DFT results

Task: estimate the DFT-PBEsol result for the Σ21 (541)[-111] symmetric tilt grain boundary in bcc Ta (remark: not checked against measurements; may depend on the cell's size).
Answer: ideal work of separation 4.38 J m-2

Task: estimate the RPBE result for the bcc Mo(110) / 7.2 F atoms per nm² / hcp Ru(0001) junction (listed from the bottom up, matched at 14:15 surface cells, strained by up to 1.4%, each crystal's close-packed rows turned from the last one's by 11°) (remark: the same calculation in r2SCAN missed its lab check; an idealized interface; the parted faces rebuild).
Answer: W_sep,min 1.80 J m-2

Task: estimate the DFT-PBEsol result for the Σ5 (430)/(100)[001] asymmetric tilt boundary in an fcc Rh bicrystal (remark: not checked against measurements).
Answer: ideal work of separation 4.06 J m-2

Task: estimate the DFT (r2SCAN) result for the (10-11)[1-210] symmetric tilt grain boundary in hcp Os (remark: not checked against measurements).
Answer: ideal work of separation 6.70 J m-2

Q: What does DFT (r2SCAN) give for the symmetric tilt boundary Σ99 (557)[1-10] in Au (fcc) (remark: not checked against measurements; a lower structure may exist; the work of separation may be too high; may depend on the cell's size)?
A: The ideal work of separation is 1.59 J m-2.

Task: estimate the DFT (r2SCAN) result for the Σ41 (910)[001] symmetric tilt grain boundary in fcc Ir (remark: not checked against measurements).
Answer: ideal work of separation 4.68 J m-2

Task: estimate the RPBE result for the Σ17 [1-10] symmetric tilt boundary with (334) boundary planes in CsCl-type RuAl (remark: not checked against measurements).
Answer: ideal work of separation 3.47 J m-2

Task: estimate the RPBE result for the Σ3 (111)[1-10] symmetric tilt grain boundary in L12 Al3Sc (remark: not checked against measurements).
Answer: ideal work of separation 2.15 J m-2

Task: estimate the DFT-PBEsol result for the Σ29 (730)[001] symmetric tilt grain boundary in bcc Nb (remark: not checked against measurements; may depend on the cell's size).
Answer: ideal work of separation 3.76 J m-2

Task: estimate the DFT-PBEsol result for the (201)[010] STGB in C11b MoSi2 (remark: not checked against measurements).
Answer: ideal work of separation 3.69 J m-2

Q: What does DFT-PBEsol give for the Σ5 (001) twist grain boundary in diamond-cubic C (remark: not checked against measurements)?
A: The ideal work of separation is 8.17 J m-2.

Task: estimate the RPBE result for the MnP-type NiSi(010) / O (3.5 atoms/nm²) / MnP-type NiSi(010) stack (bottom layer named first, in-plane close-packed directions parallel) (remark: the same calculation in r2SCAN missed its lab check; an idealized interface; the parted faces rebuild; a lower structure may exist).
Answer: W_sep,min 2.09 J m-2